DFT results

4H-SiC (P63mc), -2.4% biaxial strain in the (0001) plane | DFT-PBEsol | effective mass of electrons 0.34 m_e [lab value: unstrained SiC (4H, P63mc): electron mass = 0.36 m_e (conductivity)]
rutile nickel fluoride | DFT-r2SCAN | computed smallest direct gap 2.782 eV [lab value: band gap = 9.0 eV]
GaB4P5 (Cm), +2.4% biaxial strain in the (001) plane, other dimensions held | PBE+D3(BJ) | computed electronic band gap 0.67 eV
rock salt scandium nitride | optB88-vdW | computed electronic band gap 0.00 eV [lab value: band gap = 0.9 eV]
In3P2As (Imm2) | PET-OMat-S+D3(BJ) (machine-learned potential) | E_f -0.18 eV atom⁻¹
LaBiAl2O6 (P4/nbm) | MACE-MPA-0 (machine-learned potential) | maximum phonon frequency at Γ (simulation cell) 711.2 cm^-1 | energy difference ΔE with respect to the I-42m ordered configuration 1.103 meV/atom
HfZr2Ti2N5 (R-3m), (0001) in-plane biaxial strain of -0.8% | DFT-PBEsol | D(E) averaged from about 0.2 eV below to about 0.2 eV above E_F 0.371 states/eV per atom | E_strain 2.223 meV/atom | half-trace of the in-plane stress tensor (compression negative) -4.095 GPa
ilmenite-type MgSnO3 (R-3) | PET-OMat-S (machine-learned potential) | cell volume per atom 11.7 Å³/atom
Hf4CrN5 (I4/m), -2% biaxial strain in the (001) plane | DFT-PBE | D(E) averaged from about 0.2 eV below to about 0.2 eV above E_F 0.362 states/eV per atom | spin polarization ratio near the Fermi energy 17.01 % | largest atomic spin magnetic moment 2.736 Bohr magnetons
Na2HfMoO6 (R3) | LDA (VWN) | computed electronic band gap 1.81 eV
SnGeTe2 (R-3m), ε_biax = +3.6% in the (0001) plane, all other strains zero | DFT-PBEsol | lowest optical phonon frequency at Γ (imaginary shown as negative) -76.23 cm^-1
V2S3Se (P3m1), at the lattice parameters of Hf2S3Se | DFT-PBEsol | magnetic moment 0.32 μB per atom